{"formula": "amorphous indium gallium zinc oxide with an atomic ratio of In:Ga:Zn = 5:1:3", "case": "Zn atom (bonded to 4 O; to 5 O without the defect; 3.17 Å from the defect) at an O vacancy holding two H (charge 0; as two H on metals; the missing O was bonded to 3 In and 1 Zn; nearest metals In at 2.0 Å, In at 2.5 Å, Zn at 2.5 Å, In at 2.7 Å and In at 2.8 Å)", "xc": "LAK on r²SCAN geometries", "remark": "such values missed their lab check; a learned potential made the glass; includes a lasting rearrangement of the glass", "⁶⁷Zn C_Q [MHz]": 26.4}
{"formula": "otherwise H-saturated Si(110)", "case": "reaction C2H2(g) → C2H2* (addition to dangling bonds; one C atom bonds to each site) at two top atoms that surface each other across a trough (bare Si and bare Si), 1.25 nm² cell", "xc": "rev-vdW-DF2//r²SCAN+rVV10", "remark": "r2SCAN+rVV10 missed its lab check on barriers", "E_TS − E(separated reactants) [eV]": -0.11, "reverse activation energy [eV]": 2.86}
{"formula": "exchange reaction Ga(CH3)3(g) + SiH2I2(g) → Ga(CH3)2I(g) + SiH2ICH3(g)", "xc": "transition-state theory with Eckart tunneling on ωB97M-V//ωB97X-D3(BJ)", "remark": "not checked against measurements", "log10(k_∞/cm³ molecule⁻¹ s⁻¹) at 100 °C": -28.1, "log10(k_∞/cm³ molecule⁻¹ s⁻¹) at 200 °C": -25.3, "log10(k_∞/cm³ molecule⁻¹ s⁻¹) at 300 °C": -23.5, "log10(k_∞/cm³ molecule⁻¹ s⁻¹) at 400 °C": -22.1}
{"formula": "gas-phase dissociative electron attachment e⁻ + InMeF(dmp) → InF(dmp)⁻ + CH3", "case": "dmp: 3-dimethylaminopropyl", "xc": "PBE0-D3(BJ)//ωB97X-D3(BJ)", "remark": "not checked against measurements", "E_th (thermochemical, 0 K) [eV]": 1.30}
{"formula": "a free-standing (010) film of 6 cation layers cut from polar orthorhombic (Pca21) HfO2", "case": "polar axis c, at -1.5% biaxial strain, bare", "xc": "one-shot HSE06 on r²SCAN+rVV10 orbitals and geometries", "remark": "this method missed its lab check; the k-mesh can miss a band edge", "depth of the bulk valence band maximum below the average of the two surface vacuum levels [eV]": 8.80}
{"formula": "gaseous W(NtBu)2(NMe2)", "case": "name: bis(tert-butylimido)(dimethylamido)tungsten", "xc": "ωB97M-V without VV10//ωB97X-D3(BJ)", "permanent electric dipole moment [D]": 1.42}
{"formula": "amorphous SiO2 with 4.1 OH per 100 Å² of surface", "case": "reaction O-H* + Ir(acac)3 → O-Ir(acac)2* + Hacac (Ir(acac)3 = tris(acetylacetonato)iridium) at a full inhibitor layer of (dimethylamino)trimethylsilane (bound by SiMe3(NMe2) + H* → SiC3H9* + C2H7N; 2.8 per nm²), 1.45 nm² cell", "xc": "optB88-vdW//r²SCAN+rVV10", "remark": "not checked against measurements; from a constrained structure, not a true saddle; one patch of a glass that a learned potential made; the slab has a lower form", "energy of the transition state with respect to the separated reactants [eV]": 3.54}
{"formula": "non-crystalline InGaZnO4", "case": "O atom (bonded to 1 Ga and 3 Zn at 1.86 to 2.03 Å), defect-free, quenched sample 7", "xc": "r²SCAN with semicore states", "remark": "such values missed their lab check; a learned potential made the glass", "¹⁷O NMR quadrupolar coupling parameter C_Q [MHz]": -2.75}
{"formula": "a (111) superlattice of perovskite SrTiO3 and SrSnO3", "case": "1 and 1 cation planes in turn, stress-free, space group P21/c, pseudocubic axes a ≤ b ≤ c", "xc": "DFT (PBEsol)", "remark": "not checked against measurements", "a [Å]": 3.960, "b-axis length [Å]": 3.970, "c-axis length [Å]": 3.970, "V/Z [Å3]": 62.40, "average bond angle at anions shared by neighboring octahedra [°]": 162.8, "maximum deviation of the cell angles from 90° [°]": 0.1}
{"formula": "Ru(0001) (clean surface)", "case": "reaction MoCl5 → MoCl4* + Cl* at a full inhibitor layer of butanal (bound by butanal → C4H7O* + ½ H2; 3.8 per nm²), 1.57 nm² cell", "xc": "r²SCAN+rVV10", "remark": "not checked against measurements; a higher saddle may lie on the way; from a constrained structure, not a true saddle; the inhibitors move aside, over an unknown barrier; the top may be a constrained point on the way into the layer", "energy of the transition state with respect to the separated reactants [eV]": -1.43, "transition-state destabilization by the inhibitor (positive if raised), inhibited minus uninhibited surface at their respective best sites [eV]": 4.39}
{"formula": "cubic copper", "sg": "Fm-3m", "case": "cleavage along a (111) plane doped with Mg at Cu sites, 4.52 Mg per nm² or 1 per 4 primitive cells of the plane, neutral cell, cut between atomic planes 2.06 Å apart", "xc": "r²SCAN+rVV10 on r²SCAN geometries", "remark": "the same calculation in r2SCAN missed its lab check", "relaxed ΔW_sep per Mg atom (bulk-to-surface E_seg, negative if embrittling) [eV]": -0.75, "relative change in relaxed W_sep vs. the pure crystal [%]": -14.6}
{"formula": "Mo(110) (clean surface)", "case": "reaction Mo(NtBu)2(NMe2)2 → Mo(NtBu)2(NMe2)* + NMe2* (Mo(NtBu)2(NMe2)2 = bis(tert-butylimido)bis(dimethylamido)molybdenum) at a full inhibitor layer of butylphosphonic acid (bound by BuPO3H2 → PC4H10O3* + ½ H2; 5.9 per nm²), less one molecule per cell,, 1.54 nm² cell, gas at 10 Pa", "xc": "transition-state theory on r²SCAN+rVV10", "remark": "not checked against measurements; a surface atom is drawn up, over an unknown barrier; from a constrained structure, not a true saddle; its electronic state is in doubt; the final products' energy is unknown; the inhibitors move aside, over an unknown barrier; the reference layer relaxed to a lower form; the top may be a constrained point on the way into the layer; with estimated vibrations", "log₁₀ of the net reaction rate per surface site (s⁻¹) at 150 °C, side reactions ignored": -101.1, "log₁₀ of the net reaction rate per surface site (s⁻¹) at 250 °C, side reactions ignored": -83.0, "log₁₀ of the net reaction rate per surface site (s⁻¹) at 350 °C, side reactions ignored": -70.6}
{"formula": "Hf0.5Zr0.5O2, tetragonal, S.G. P42/nmc, 18.8% of cation sites occupied by Ge", "case": "stress-free, one quasi-random Hf13Zr13Ge6O64 cell", "xc": "DFT (PBEsol)", "remark": "the same calculation in r2SCAN+rVV10 missed its lab check; the polar phase is strongly distorted; the tetragonal cell is distorted, and is tetragonal only on average", "E − E_Pca2_1 [meV per formula unit]": -32.8}
{"formula": "wurtzite AlN doped with 8.33% B on the cation sites, with the dopants aligned in continuous columns along the c axis", "case": "stress-free, Al44B4N48 cell, single domain", "xc": "DFT (r2SCAN)", "remark": "not checked against measurements", "e33 [C/m2]": 1.44, "e31 [C/m2]": -0.53, "e15 [C/m2]": -0.22, "e31,f piezoelectric coefficient of a substrate-clamped film [C/m2]": -0.94}
{"formula": "germanium", "sg": "Fd-3m", "case": "ordered alloy with Sn substituting for 1 of 2 Ge atoms, neutral GeSn cell of symmetry F-43m, in shear on (111) along [11-2], other stresses relaxed", "xc": "DFT (r2SCAN)", "Cauchy shear stress τ under 1.4% shear deformation [GPa]": 0.41, "Cauchy shear stress τ under 3.5% shear deformation [GPa]": 0.99, "Cauchy shear stress τ under 7% shear deformation [GPa]": 1.85, "Cauchy shear stress τ under 10.5% shear deformation [GPa]": 2.57, "Cauchy shear stress τ under 14% shear deformation [GPa]": 3.15, "Cauchy shear stress τ under 17.5% shear deformation [GPa]": 3.60}
{"formula": "the gas-phase reaction YCl3(PH3) → YCl3 + PH3", "xc": "r²SCAN-D4//PBE0-D3(BJ)", "remark": "not checked against measurements", "reaction enthalpy for bond cleavage at 298 K [kJ/mol]": 81.7}
{"formula": "SiH2Br2* on Si-terminated HfSi(210) (cell axes b < c < a)", "xc": "detailed balance with unit sticking on optB88-vdW//rev-vdW-DF2", "remark": "the same calculation in rev-vdW-DF2 missed its lab check on binding energies; some starts fell apart, so it may be short-lived", "common logarithm of the desorption rate coefficient k_des in s⁻¹ at 200 °C": -4.0, "common logarithm of the desorption rate coefficient k_des in s⁻¹ at 300 °C": -0.4, "common logarithm of the desorption rate coefficient k_des in s⁻¹ at 400 °C": 2.1}
{"formula": "Si-doped polar orthorhombic ZrO2 (Pca2₁) with Si on 6.25% of cation sites", "case": "(111) film at +1% biaxial strain, one quasi-random Zr30Si2O64 cell, lowest unconstrained path found for polarization reversal in 32 formula units", "xc": "r²SCAN+rVV10", "remark": "not checked against measurements; the polar phase is strongly distorted; the path passes a structure below both polar states", "barrier height for polarization switching [meV per formula unit]": 4.0}
{"formula": "pristine InP(110) after adsorption of 6.1 HF/nm²", "case": "removal of one surface atom as PF3(g), 1.47 nm² cell", "xc": "HSE06//r²SCAN+rVV10", "remark": "not checked against measurements; an upper bound", "removal energy at the easiest site found, with any ligands taken from the surface [eV]": 1.68}
{"formula": "Ir(acac)(CO)2/O3/H2 thermal ALD process for Ir on Ir(211)", "case": "doses: 10 Pa for 2 s then 100 Pa for 10 s then 100 Pa for 10 s, with 5 s purges, acac: acetylacetonate", "xc": "a mean-field microkinetic model on RPBE//rev-vdW-DF2 (worse than guessing on published processes)", "remark": "this model missed its lab check; every site acts as a step edge in the model; the precursor already loosens a ligand as it lands; the model has no sink for the precursor's carbon, so any that stays limits growth; etching; that may be false, as this functional puts deposition too far uphill; etching may be this functional's error", "net Ir deposition per ALD cycle at 100 °C [atoms/nm²]": -6.6e+06, "net Ir deposition per ALD cycle at 200 °C [atoms/nm²]": -5.8e+06, "net Ir deposition per ALD cycle at 300 °C [atoms/nm²]": -5.3e+06, "net Ir deposition per ALD cycle at 400 °C [atoms/nm²]": -4.9e+06}
{"formula": "cubic aluminum", "sg": "Fm-3m", "case": "cleavage fracture along a (111) sheet of H_i defects, 29.04 H per nm² or 2 per primitive cell of the plane, neutral cell, cut between atomic planes 2.30 Å apart", "xc": "r²SCAN+rVV10 on r²SCAN geometries", "remark": "not checked against measurements; the guests by themselves already part the crystal", "relaxed cleavage energy (sum over both faces) [J m-2]": -0.147}
{"formula": "Σ17 (223)[1-10] symmetric tilt grain boundary in rock-salt TiN", "xc": "DFT (r2SCAN)", "remark": "not checked against measurements", "E_GB [J m-2]": 2.433, "excess volume per unit area [Å]": 0.37}
{"formula": "clean TiC(100) surface", "case": "reaction SiMe3(NMe2) → SiMe3* + NMe2* (SiMe3(NMe2) = (dimethylamino)trimethylsilane), 1.21 nm² cell", "xc": "optB88-vdW//r²SCAN+rVV10", "remark": "r2SCAN+rVV10 missed its lab check on barriers", "surface reaction barrier starting from the adsorbed state [eV]": 1.46, "energy of the transition state with respect to the separated reactants [eV]": 0.36}
{"formula": "amorphous Ga-Zn-O with Ga:Zn = 1:1", "case": "Zn atom (bonded to 3 O and 1 H; to 4 O without the defect; 1.71 Å from the defect) at an O vacancy holding one H (charge +1; as H on metal; the missing O was bonded to 2 Ga and 2 Zn; nearest metals Zn at 1.8 Å, Zn at 2.0 Å, Ga at 2.5 Å, Zn at 3.0 Å and Ga at 3.0 Å)", "xc": "LAK on r²SCAN geometries", "remark": "such values missed their lab check; a learned potential made the glass", "⁶⁷Zn C_Q [MHz]": -13.6}